DFT results

Q: What does DD-PBE0 give for francium sodium silver antimonide (FrNa2Ag3Sb2) (R-3m)?
A: The computed band gap is 0.76 eV.